Calculated properties

When LiEr3In4 in P4/mmm, tetragonal is calculated with r2SCAN+rVV10, the crystallographic density Dx is 8.61 g/cm³, the signed distance to the hull of all other phases (positive above) is 10 meV/atom and the DOS(EF) is 0.42 per eV per atom.

When Li3DyPd8Sn4 in Pm-3m, cubic is calculated with r2SCAN, the crystallographic density Dx is 9.43 g/cm³, the signed distance to the hull of all other phases (positive above) is 41 meV/atom and the DOS(EF) is 0.41 per eV per atom.

When BaGeS3 in P21/c, monoclinic is calculated with r2SCAN+rVV10, the crystallographic density Dx is 3.84 g/cm³, the signed distance to the hull of all other phases (positive above) is -5 meV/atom and the atomisation energy per atom is 4.45 eV atom⁻¹. In experiments on BaGeS3 (orthorhombic), the density is 3.83 g/cm³ (calculated from X-ray cell).

When SrMn2Sb2 in P-3m1, trigonal is calculated with r2SCAN+rVV10, the crystallographic density Dx is 5.27 g/cm³, the signed distance to the hull of all other phases (positive above) is -48 meV/atom and the atomisation energy per atom is 3.55 eV atom⁻¹.

We ran r2SCAN on half-Heusler hafnium nickel tin in F-43m, cubic and found that its crystallographic density Dx is 10.57 g/cm³, its signed distance to the hull of all other phases (positive above) is -197 meV/atom and its atomisation energy per atom is 5.45 eV atom⁻¹. In the lab, it shows a density of 10.5 g/cm³ (AgAsMg type, powder, X-ray density).

We ran r2SCAN on Ta24W7Sb in Fmmm, orthorhombic and found that its crystallographic density Dx is 16.97 g/cm³, its signed distance to the hull of all other phases (positive above) is 32 meV/atom, its atomisation energy per atom is 7.84 eV atom⁻¹ and its DOS(EF) is 0.91 per eV per atom.

When MoZn16Sn15Sb16As16 in P1, triclinic is calculated with r2SCAN+rVV10, the crystallographic density Dx is 5.69 g/cm³, the signed distance to the hull of all other phases (positive above) is 43 meV/atom and the atomisation energy per atom is 2.92 eV atom⁻¹.

When Ti3CSb in Cmcm is calculated with r2SCAN, the crystallographic density Dx is 6.03 g/cm³, the signed distance to the hull of all other phases (positive above) is -25 meV/atom, the atomisation energy per atom is 5.62 eV atom⁻¹ and the DOS(EF) is 0.56 per eV per atom.

When Li4CrO5 in P-1 is calculated with r2SCAN, the crystallographic density Dx is 3.18 g/cm³, the signed distance to the hull of all other phases (positive above) is 46 meV/atom and the atomisation energy per atom is 4.45 eV atom⁻¹.

When CdHf2N3 in Pnma, orthorhombic is calculated with r2SCAN, the crystallographic density Dx is 11.64 g/cm³, the signed distance to the hull of all other phases (positive above) is 276 meV/atom, the atomisation energy per atom is 5.88 eV atom⁻¹ and the DOS(EF) is 0.18 per eV per atom.

We ran r2SCAN+rVV10 on Y5Se2S5 in C2/m, monoclinic and found that its crystallographic density Dx is 4.48 g/cm³, its signed distance to the hull of all other phases (positive above) is 19 meV/atom, its atomisation energy per atom is 5.88 eV atom⁻¹ and its DOS(EF) is 0.12 per eV per atom.

We ran r2SCAN on Pb5Bi2S8 in P-3m1, trigonal and found that its crystallographic density Dx is 7.06 g/cm³, its signed distance to the hull of all other phases (positive above) is 15 meV/atom and its atomisation energy per atom is 3.39 eV atom⁻¹.

We ran r2SCAN on Li2AuGe in F-43m, cubic and found that its crystallographic density Dx is 7.99 g/cm³, its atomisation energy per atom is 3.11 eV atom⁻¹ and its DOS(EF) is 0.247 per eV per atom.

We ran r2SCAN on ullmannite-type PdSbS and found that its crystallographic density Dx is 7.10 g/cm³, its signed distance to the hull of all other phases (positive above) is -46 meV/atom, its atomisation energy per atom is 3.65 eV atom⁻¹ and its DOS(EF) is 0.35 per eV per atom.

When Y4Co4Ga in C2/m is calculated with r2SCAN+rVV10, the crystallographic density Dx is 6.30 g/cm³, the signed distance to the hull of all other phases (positive above) is 58 meV/atom, the atomisation energy per atom is 4.70 eV atom⁻¹ and the DOS(EF) is 0.56 per eV per atom.

We ran r2SCAN on HfMn3 in P3m1 and found that its crystallographic density Dx is 9.16 g/cm³, its signed distance to the hull of all other phases (positive above) is 36 meV/atom, its atomisation energy per atom is 4.12 eV atom⁻¹ and its DOS(EF) is 0.57 per eV per atom.